First-principles data

Zn3BeTe4 (P-43m) by r2SCAN with spin-orbit coupling => split-off energy Δ_0 at the VBM in r²SCAN 0.875 eV, valence-band-edge spin splitting calculated with r²SCAN 0.000 meV, r2SCAN spin splitting at the conduction band minimum 1 meV, Rashba coupling strength α_R at the bottom of the conduction band in r2SCAN 0.01 eV Å, valence-band-edge valley splitting calculated with r²SCAN 0.000 meV